formula, case, functional, remark, result
V_O near the interfaces of a HfO2/SiO2 bilayer on Si(001), "1.7 Å deep in a-SiO2 beyond interface no. 3 (second interface of SiO2 with HfO2), site bound to 2 Si", HISS, one site in one model; not converged with the cell's size; the same calculation in HSE06 missed its lab check, thermodynamic charge-state transition energy (+2/0) from the top of the silicon valence band 0.18 eV
interstitial O near the interface of HfO2 on Si(001), "0.7 Å into the Si from interface 1, the upper (001) face of Si against HfO2, bonded to 2 Si at charge 0, bonded to 1 Hf + 2 Si at charge -2", TASK, one site in one model; one charge is only metastable; the same calculation in HSE06 missed its lab check, thermodynamic charge-state transition energy (0/-2) from the top of the silicon valence band 1.35 eV
an N vacancy near the interface of Si3N4 on Si(111), "3.2 Å into the amorphous Si3N4 from interface 1, at a site bonded to 3 Si", DFT-HSE06, one site in one model; this method missed its lab check, "thermodynamic charge-state transition energy (+1/0) from the top of the silicon valence band 0.30 eV; depth of the (+1/0) transition level below the Si conduction band edge 0.83 eV; trap energy ET − EV for the +1/0 transition, with respect to the a-Si3N4 valence band 1.77 eV; Ec − E(+1/0), amorphous Si3N4 2.67 eV; thermodynamic charge-state transition energy (0/-1) from the top of the silicon valence band 0.90 eV; depth of the (0/-1) transition level below the Si conduction band edge 0.22 eV"
B on Si's site with added H near the interface of SiO2 on Si(001) (model 2), 0.6 Å into the amorphous SiO2 from interface 1, HISS, one site in one model; one charge is only metastable; the same calculation in HSE06 missed its lab check, thermodynamic charge-state transition energy (+2/0) from the top of the silicon valence band -0.67 eV; thermodynamic charge-state transition energy (+1/0) from the top of the silicon valence band -1.42 eV
V_O–2H complex near the Si4O5N2/Si(001) interface, 0.3 Å from interface 1 on the amorphous Si4O5N2 side, TASK, one site in one model; one charge is only metastable; its depth differs with its charge; the same calculation in HSE06 missed its lab check, thermodynamic charge-state transition energy (+1/0) from the top of the silicon valence band -1.47 eV
interstitial hydrogen near the interface between Si2N2O and Si(001), "interface 2, 1.3 Å deep in Si, 2 bonded Si neighbours when charged +1, 1 when charged -1", DFT-HSE06, one site in one model; a metastable level; this method missed its lab check, "thermodynamic charge-state transition energy (+1/0) from the top of the silicon valence band 0.86 eV; depth of the (+1/0) transition level below the Si conduction band edge 0.26 eV; trap energy ET − EV for the +1/0 transition, with respect to the a-Si2N2O valence band 2.65 eV; Ec − E(+1/0), amorphous Si2N2O 2.36 eV; thermodynamic charge-state transition energy (0/-1) from the top of the silicon valence band 0.57 eV; depth of the (0/-1) transition level below the Si conduction band edge 0.56 eV"
V_O near the interfaces of a Hf0.5Zr0.5O2/SiO2 bilayer on Si(001), "2.1 Å into the amorphous SiO2 from interface 2, the first interface of SiO2 with Hf0.5Zr0.5O2, at a site bonded to 2 Si", DFT-r2SCAN, one site in one model; one charge is only metastable; includes a wider rearrangement of the stack; the same calculation in HSE06 missed its lab check, thermodynamic charge-state transition energy (+2/0) from the top of the silicon valence band -0.49 eV
interstitial H near the interface of Al2O3 on Si(001), "0.8 Å into the amorphous Al2O3 from interface 2, the lower (001) face of Si against Al2O3, bonded to 1 O at charge +1, bonded to 1 Si at charge -1", TASK, one site in one model; one charge is only metastable; the defect moves or rebonds away from this site; its depth differs with its charge; the same calculation in HSE06 missed its lab check, thermodynamic charge-state transition energy (0/-1) from the top of the silicon valence band -1.45 eV